First-principles data

Compound & Symmetry & Method & Result \\
\hline
antipolar orthorhombic ZrO2 & - & r2SCAN & mean Zr on-site force constant 350 N/m; mean O on-site force constant 211 N/m \\
Ba2Mn2O5 & Imma & r2SCAN+U & mean Ba on-site force constant 115 N/m; mean Mn on-site force constant 255 N/m; mean O on-site force constant 106 N/m \\
ordered Cd0.8Zn0.2O & I4 & r2SCAN & mean Cd on-site force constant 140 N/m; mean Zn on-site force constant 98 N/m; mean O on-site force constant 112 N/m \\
InSnSe & P-3m1 & r2SCAN+rVV10 & mean In on-site force constant 103 N/m; mean Sn on-site force constant 161 N/m; mean Se on-site force constant 85 N/m \\
Ti3NbN4 & Pm-3m & r2SCAN & mean Ti on-site force constant 155 N/m; mean Nb on-site force constant 217 N/m; mean N on-site force constant 227 N/m \\
Tl6SI4 & P4/mnc & r2SCAN+rVV10 & mean Tl on-site force constant 28 N/m; mean S on-site force constant 55 N/m; mean I on-site force constant 32 N/m \\
SrPt2O6 & P-31m & r2SCAN & mean Sr on-site force constant 79 N/m; mean Pt on-site force constant 679 N/m; mean O on-site force constant 216 N/m \\
EuCuTeO6 & P-31c & r2SCAN & mean Eu on-site force constant 154 N/m; mean Cu on-site force constant 317 N/m; mean Te on-site force constant 685 N/m; mean O on-site force constant 213 N/m \\
anti-CdCl2-type Cs2O & - & r2SCAN+rVV10 & mean Cs on-site force constant 44 N/m; mean O on-site force constant 44 N/m \\
Na3YBr6 & P2_1/c & r2SCAN+rVV10 & mean Na on-site force constant 25 N/m; mean Y on-site force constant 144 N/m; mean Br on-site force constant 51 N/m \\
Ba2HfSe2S2 & I4/mmm & r2SCAN+rVV10 & mean Ba on-site force constant 54 N/m; mean Hf on-site force constant 185 N/m; mean Se on-site force constant 72 N/m; mean S on-site force constant 128 N/m \\
YCrOTe2 & C2/m & r2SCAN & mean Y on-site force constant 130 N/m; mean Cr on-site force constant 135 N/m; mean O on-site force constant 146 N/m; mean Te on-site force constant 94 N/m \\
Ag2PdPt3S8 & P2/m & r2SCAN & mean Ag on-site force constant 56 N/m; mean Pd on-site force constant 270 N/m; mean Pt on-site force constant 299 N/m; mean S on-site force constant 170 N/m \\
AgAlS2 & R-3m & r2SCAN & mean Ag on-site force constant 85 N/m; mean Al on-site force constant 149 N/m; mean S on-site force constant 168 N/m \\
Ge2B2O5 & P1 & r2SCAN & mean Ge on-site force constant 174 N/m; mean B on-site force constant 545 N/m; mean O on-site force constant 342 N/m \\
NiPtHfO6 & P42nm & r2SCAN+U & mean Ni on-site force constant 204 N/m; mean Pt on-site force constant 732 N/m; mean Hf on-site force constant 232 N/m; mean O on-site force constant 215 N/m \\